Computed values

Compound	Space group	lab value	Functional	Calculated band gap [eV]
IrSn2	Fm-3m	band gap = 0 eV (a metal, no gap)	GW (G0W0@PBEsol)	0.00
intermetallic ZrIrAl	No. 194	-	HSE06	0.00